DFT results

## tetragonal Pd9NbTi2 (P4/mmm, #123)
DFT (r2SCAN) results
net magnetization: 0.00 μB per atom